First-principles data

Formula, System, Theory, Remark, Result
cathodic half-reaction [Cu(C2H4NO2)(H2O)3]⁺ + e⁻ → [Cu(C2H4NO2)(H2O)] + 2 H2O in aqueous medium, "ligand, in any protonation state: acetohydroxamate", r²SCAN-D4/SMD//B3LYP-D4 with no outer waters and a literature proton hydration energy, the same calculation in ωB97M-V/SMD missed its lab check; the method's mean absolute error on like measurements is 0.26 V, standard potential E° vs. SHE -0.20 V
α-cristobalite SiO2(101) with 4.9 single silanols per nm², "band of the O-H stretch of OH bonded to Si and Zr (one mode per cell) at the reacting site before the step Zr-O-H* + Hf(NMe2)4 → Zr-O-Hf(NMe2)3* + HNMe2 (earlier: ZrCl4 binds at O-H and loses Cl as HCl, then H2O replaces the grafted group's Cl with OH, releasing HCl (three times)), 1.6 nm² cell", r²SCAN+rVV10, not checked against measurements, per-cell infrared absorption intensity for light polarized normal to the surface 13 km/mol
wurtzite Al0.67Sc0.33N(0001) thin-film capacitor with its top and bottom Mo(110) electrodes shorted together, "8 cation planes thick, ordered alloy with zigzag chains of the rarer cation, bcc Mo strained to fit the film, abrupt single-domain model, with 1/3 N removed for each outermost cation at its top interface, polarized away from the top interface, at the interface that the polarization points away from", r²SCAN+rVV10, not checked against measurements, number of contacts per unit area between film N and electrode Mo atoms 14.5 per nm²; shortest contact distance between film N and electrode Mo atoms 2.10 Å; average N(film)–Mo(electrode) bond length 2.33 Å; number of contacts per unit area between film Al and electrode Mo atoms 18.1 per nm²; shortest contact distance between film Al and electrode Mo atoms 2.62 Å; average Al(film)–Mo(electrode) bond length 2.83 Å
clean Rh(111), "Al atom (in C2H6Al; bonded to 2 C, and to 3 Rh of the surface) of the adsorbed product of the step AlMe3 → AlMe2* + Me*, coverage 1.01 per nm²", r²SCAN ΔSCF on r²SCAN+rVV10 geometries, not checked against measurements; the product may have lower forms, "core-level Al 2p3/2 binding-energy shift (relative to Al bonded to 3 C in gaseous AlMe3, after adding the adsorbate-free surface's work function) -1.65 eV; initial-state part of the Al 2p3/2 shift (relative to Al bonded to 3 C in gaseous AlMe3, after adding the adsorbate-free surface's work function) 1.54 eV; final-state (screening) part of the Al 2p3/2 shift (relative to Al bonded to 3 C in gaseous AlMe3, after adding the adsorbate-free surface's work function) -3.19 eV"
single In-for-Si substitution 0.7 Å under the mixed Si–Ti termination of TiSi(210), "axes b < c < a, In relaxes off the site", r²SCAN+rVV10 on rescaled rev-vdW-DF2 geometries, the same calculation in rev-vdW-DF2 missed its lab check on pure metals, "substitutional impurity formation energy (μ_In set by gaseous InH3 minus 3/2 H2, μ_Si by bulk solid Si) -0.46 eV; segregation energy relative to the equivalent site 5.0 Å below the surface (negative if this site is favored) -0.70 eV"
a Si vacancy near the interface of nitrided SiO2 on the polar faces of 4H-SiC, "0.6 Å into the 4H-SiC from interface 1, the Si face, (0001), of 4H-SiC against nitrided SiO2, at a site bonded to 3 C + 1 N", HISS, one site in one model; the defect moves or rebonds away from this site; the same calculation in HSE06 missed its lab check, position of the +2/+1 charge transition level relative to the valence-band maximum of 4H-SiC 1.48 eV; position of the +1/0 charge transition level relative to the valence-band maximum of 4H-SiC 2.47 eV; position of the 0/-2 charge transition level relative to the valence-band maximum of 4H-SiC 2.31 eV
gaseous Mo(C2H4), name: (ethylene)molybdenum, binary-encounter-Bethe (BEB) theory on G0W0 levels//ωB97X-D3(BJ), not checked against measurements, total electron impact ionisation cross-section at 8 eV 0.361 Å²; total electron impact ionisation cross-section at 10 eV 1.71 Å²; total electron impact ionisation cross-section at 12 eV 3.18 Å²; total electron impact ionisation cross-section at 15 eV 5.33 Å²; total electron impact ionisation cross-section at 20 eV 8.37 Å²; total electron impact ionisation cross-section at 30 eV 11.9 Å²
the product complex of the gas-phase abstraction TiCl4 + GeH3 → TiCl3 + GeH3Cl, doublet, PW6B95-D3(BJ)//ωB97X-D3(BJ), not checked against measurements, enthalpy change from the free reactants at 298 K -102.5 kJ/mol
"HfO2:Gd (Pca2₁, 6.25% cation-site substitution, 1.56% of O sites vacant for charge balance)", "(001) film at +1% biaxial strain, one quasi-random Hf30Gd2O63 cell, lowest unconstrained path found for polarization reversal in 32 formula units", HSE06 on r²SCAN+rVV10 geometries, 4f levels left out, theoretical band-gap energy (at the transition state) 5.26 eV
clean Pt(111), "ordered monolayer of the thiol C11H25NS (R-SH → RS* + ½ H2, R = 11-aminoundecyl)", r²SCAN+rVV10 on rev-vdW-DF2 geometries, "not checked against measurements; a small difference, which magnifies errors", differential reaction energy per molecule from 3.75 to 4.28 molecules/nm² (negative = favorable) -2.1 eV; differential reaction energy per molecule from 4.28 to 5.00 molecules/nm² (negative = favorable) -1.8 eV
amorphous In-Ga-O with In:Ga = 1:2, "O atom (bonded to 1 In and 2 Ga; 2.54 Å from the defect) at interstitial H (charge -1; as H on metal; nearest metals Ga at 1.6 Å, Ga at 2.2 Å, Ga at 2.6 Å, In at 2.8 Å and Ga at 3.1 Å)", r²SCAN, such values missed their lab check; a learned potential made the glass; usually not the lowest form at this charge, C_Q (e²qQ/h) of ¹⁷O 5.54 MHz; asymmetry η_Q of the quadrupole coupling tensor 0.19
the reactant complex of the gas-phase abstraction IrCl3 + SiCl3 → IrCl2 + SiCl4, quartet, r²SCAN-D4//ωB97X-D3(BJ), not checked against measurements; strong spin-orbit coupling is left out, enthalpy change from the free reactants at 298 K -205.7 kJ/mol
Ge(001) 2×1 surface without co-adsorbates, "reaction CH2* → CH* + H* (decomposition of an adsorbed fragment; the group's H moves to a surface Ge atom that is two bonds from its site) bridging the two atoms of one dimer (Ge and Ge), 2.56 nm² cell", r²SCAN+rVV10, this method missed its lab check on barriers; other bonds change too; the surface rearranged as it relaxed, reaction barrier referenced to the starting point of the path 2.53 eV; reverse reaction barrier 1.02 eV
monoclinic hafnium oxide, "complex of Lu incorporated on the Hf sublattice and S incorporated on the O sublattice, in its lowest form at each charge", HSE, not checked against measurements, (1+/1-) thermodynamic transition level above the valence band edge 2.35 eV; pressure coefficient of the (+1/-1) transition level relative to the valence band maximum -18 meV/GPa; pressure coefficient of E_C − ε(+1/-1) 19 meV/GPa
"N dangling bond, backed by two Si, with its N atom replaced by S, near the Si(001)/Si3N4 interface", 4.1 Å into the amorphous Si3N4 from interface 2, r²SCAN, one site in one model; shallow levels aren't counted, defect charge stable across the Si bandgap 0.00 e
protonolysis reaction WOCl4(g) + CH3SH(g) → WO(CH3S)Cl3(g) + HCl(g), -, ωB97M-V//ωB97X-D3(BJ), this method missed its lab check on activation energies, enthalpy of the singlet transition state relative to the separated reactants at 298 K 18.5 kJ/mol
amorphous Ga-Zn oxide (Ga:Zn = 1:2), "O atom (bonded to 4 Zn; 3.25 Å from the defect) at an O vacancy (charge +2; the missing O was bonded to 4 Zn; nearest metals Zn at 1.9 Å, Zn at 2.1 Å, Zn at 2.4 Å, Zn at 3.0 Å and Zn at 3.3 Å)", r²SCAN, such values missed their lab check; a learned potential made the glass, C_Q (e²qQ/h) of ¹⁷O 2.48 MHz; asymmetry η_Q of the quadrupole coupling tensor 0.80
free-standing (100) slab of tetragonal (P42/nmc) Hf0.5Zr0.5O2 with 8 cation layers, "indexed on a 3.6 × 3.6 × 5.2 Å cell, Hf and Zr in alternate planes, with 3 HF taken up on each face per 37 Å² cell", one-shot HSE06 on r²SCAN+rVV10 orbitals and geometries, this method missed its lab check; it may have no barrier to the lower form; sensitive to the arrangement of H; only metastable; the k-mesh can miss a band edge, E_vac − E_VBM(bulk) on the side with the higher vacuum level 8.59 eV; bulk-referenced ionization potential on the side with the lower vacuum level 8.08 eV
the reaction BH2N(C(CH3)(NCH3))(CH3)* → BHN(C(CH3)(NCH3))(CH3)* + H* on Ru(10-15), -, r²SCAN+rVV10//rev-vdW-DF2, "the same calculation in rev-vdW-DF2 missed its lab check; a lower, chelated state may have been missed", activation energy (E_a) relative to the adsorbed reactant state 0.13 eV
clean monoclinic ZrO2(-111) surface, "band of the antisymmetric deformation of CH3 bonded to N (mixed with the umbrella of CH3 bonded to N; the higher in wavenumber of 2 such; 2 modes per cell) at the reacting site after the step SiMe3(NMe2) → SiMe3* + NMe2*, 1.3 nm² cell", GGA-PBEsol, such values missed their lab check in r2SCAN+rVV10; the product may have lower forms, intensity-weighted mean harmonic frequency 1465 cm⁻¹
SiO2 on Si(110), "Si atom (bonded to 1 O at 1.72 Å, 1 H at 1.73 Å and 3 Si at 2.32 to 2.36 Å; bonded to the added H; 1.2 Å into the Si from the interface) at interstitial H (charge -1; 2.6 Å into the Si from the interface) in a stack", PBEsol ΔSCF on HSE06 geometries, atoms' shifts narrowly missed their lab check; one small model of the interface; the frozen core made Si's shifts 12% too large in test molecules, "Si 2p core-level shift relative to the same atom in the defect-free structure -0.93 eV; ΔE_B^initial(Si 2p) vs. the same atom without the defect -0.84 eV; Si 2p chemical shift due to final-state effects, relative to the same atom in the defect-free system -0.09 eV"
2H-stacked MoS2 (P63/mmc) in which silicon substitutes for 2.08% of the sulfur atoms (impurity density 7.7×10²⁰ cm⁻³), "bulk layered crystal, periodic array of neutral dopants, at the undoped r2SCAN+rVV10 lattice, no spin-orbit coupling", TASK on r²SCAN+rVV10 geometries, not checked against measurements, "v/v_0 of the valence band, unfolded, at the energy one hole per dopant would reach 0.75; retained spectral weight of the unfolded valence band at the energy corresponding to one hole per dopant 66 %; Si character of the VB at the one-hole-per-dopant Fermi level 3.6 %; share of the band on the replaced atom before doping, valence band, at the level that one hole per dopant would reach 0.7 %"
clean TiN(100) surface, "Cl atom (bonded to Ti of the surface; one of 2 alike) of the adsorbed product of the step TiCl3* → TiCl2* + Cl* (earlier: TiCl4 dissociates at its bond to Cl), coverage 0.86 per nm²", r²SCAN ΔSCF on r²SCAN+rVV10 geometries, not checked against measurements; the product may have lower forms, "ΔBE(Cl 2p3/2) vs. Cl bonded to Ti in TiCl4(g) (adsorbate-free surface work function Φ added) -5.38 eV; Cl 2p3/2 BE shift, initial-state part (adsorbate-free surface WF added, reference: Cl bonded to Ti in gas-phase TiCl4) -3.35 eV; electronic relaxation part of the work-function-corrected chlorine 2p3/2 XPS shift vs. Cl attached to Ti in TiCl4 vapour (Φ of the adsorbate-free surface added) -2.03 eV"
bare AlN(10-10), "ordered monolayer of the thiol C10H5F17S (R-SH → RS* + H*, R = 1H,1H,2H,2H-perfluorodecyl, H* on a surface anion), 2.16 molecules per nm², 1 per cell", rev-vdW-DF2, not checked against measurements, "ΔE_rxn per molecule (vs uncoated surface + gas, negative if favourable) -3.78 eV; reaction energy per unit area relative to the uncoated surface and gas-phase molecules (negative = favorable) -8.2 eV/nm²"
polar orthorhombic (Pca21) Hf0.5Zr0.5O2, "(101) film at +2% biaxial strain, one quasi-random Hf16Zr16O64 cell, uniform polarization reversal with the polar and spacer layers swapping roles", r²SCAN+rVV10, this method missed its lab check; another path to the same state is lower; real films switch at far lower fields, "intrinsic coercive field for forward switching, from the steepest slope of the energy path 16.6 MV/cm; ideal coercive field from the steepest point of the switching energy profile, backward 15.9 MV/cm"
amorphous In2O3, "O atom (bonded to 3 In; 3.61 Å from the defect) at an O vacancy with one H 2.5 Å away (charge -1; as H on metal; the missing O was bonded to 3 In; the metals nearest to the vacant site are In at 1.7 Å, In at 2.0 Å, In at 2.5 Å, In at 3.3 Å and In at 4.0 Å)", LAK on r²SCAN geometries, "such values missed their lab check; a learned potential made the glass; it may ionize in a larger cell; metals trap two of the electrons, and in HSE06 such forms are almost never as stable as charge +1", C_Q (e²qQ/h) of ¹⁷O 3.15 MHz
reaction Cu(hfac)2(g) + 16/3 NH3(g) → Cu(s) + 3 C2H2(g) + 4 CO(g) + 8/3 N2(g) + 12 HF(g), hfac: hexafluoroacetylacetonate, ωB97M-V with measured sublimation enthalpies, this method missed its lab check, enthalpy of reaction at 298 K 5.29 eV
bare (0001) facet of β-phase Si3N4, "band of the rock of CH3 bonded to two Si (mixed with the umbrella of CH3 bonded to two Si; one mode per cell) at the reacting site after the step SiMe3(NMe2) → SiMe3* + NMe2*, 1.5 nm² cell", r²SCAN+rVV10, such values missed their lab check in r2SCAN+rVV10; the product may have lower forms, ν̃_harm 1142 cm⁻¹; harmonic frequency ω of the deuterated analog (D for H) 841 cm⁻¹
"hydroxylated wurtzite ZnO(0001), with 5.6 bridging OH per nm²", "Zn atom (in C2H5OZn; bonded to O, and to 2 O of the surface) of the adsorbed product of the step O-ZnEt* + N2O → O-Zn(OEt)* + N2 (earlier: ZnEt2 binds at O-H and loses Et as C2H6), coverage 0.92 per nm²", r²SCAN ΔSCF on r²SCAN+rVV10 geometries, "its lab check passed, but had no case like this; the slab has an unscreened polarization field; the slab's own field lowers the top's lines by roughly 0.2 eV against the substrate's; the product may have lower forms", Zn 2p3/2 core-level shift with respect to the substrate line 0.70 eV; ΔBE_initial(Zn 2p3/2) vs. substrate peak 0.66 eV
amorphous In-Zn-O with In:Zn = 5:1, "O atom (bonded to 3 In and 1 Zn; 3.66 Å from the defect) at an O vacancy (charge +2; the missing O was bonded to 2 In and 2 Zn; nearest metals Zn at 2.3 Å, In at 2.4 Å, In at 2.4 Å, Zn at 2.7 Å and In at 3.8 Å)", r²SCAN, such values missed their lab check; a learned potential made the glass, C_Q (e²qQ/h) of ¹⁷O 1.38 MHz; asymmetry η_Q of the quadrupole coupling tensor 0.88
4-layer GaS slab stacked AbbA BccB AbbA BaaB from bottom to top, "sites lettered from the bottom, anions in capitals", optB86b-vdW, not checked against measurements, a (constrained to the monolayer lattice constant a_ML) 3.592 Å; electrostatic potential offset between vacuum plateaus (top minus bottom) 0.8 mV; out-of-plane 2D polarisation (positive upwards) 0.007 pC/m
amorphous InGaZnO_x (In/Ga/Zn molar ratio 2/3/1), "O atom (bonded to 1 In, 1 Ga and 2 Zn; 2.91 Å from the defect) at interstitial H (charge -1; as a hydroxyl; nearest metals Zn at 2.4 Å, Zn at 2.5 Å, In at 2.6 Å, Ga at 2.9 Å and Ga at 3.3 Å)", LAK on r²SCAN geometries, "such values missed their lab check; a learned potential made the glass; metals trap two of the electrons, and in HSE06 such forms are almost never as stable as charge +1; includes a lasting rearrangement of the glass; the sign means little, as η is near 1", C_Q (e²qQ/h) of ¹⁷O 1.27 MHz